Crystal & Space group & System & Functional & Seebeck coefficient at 600 K and a hole concentration of 10²¹ cm⁻³ with a scattering rate proportional to the density of states [μV K⁻¹] \\
\hline
Zn$_2$GeSiN$_4$ & I$\bar{4}$ & temperature: 600, bands: hse06, doping: 21 & Boltzmann transport with scattering in proportion to the density of states (r2SCAN's bands fitted to HSE06's, with spin-orbit coupling) & 172 \\
Tl$_4$PbTe$_3$ & I4/mcm & temperature: 600, bands: hse06, doping: 21 & Boltzmann transport with scattering in proportion to the density of states (r2SCAN's bands fitted to HSE06's, with spin-orbit coupling) & -47 \\